| Formula | Symmetry | System | Functional | Remark | nH(295 K) from the magnitude of the mean Hall coefficient [×10²² cm⁻³] | Hall mobility at 295 K normalized to a 1 nm mean free path [cm² V⁻¹ s⁻¹] |
|---|---|---|---|---|---|---|
| LuNiSn4 | Cmmm | r2SCAN structure, axes a < c < b | LAK + Boltzmann transport with a constant mean free path | the same calculation in r2SCAN missed its lab check; so anisotropic that a polycrystal's value can lie far from the mean | 1.65 | 1.89 |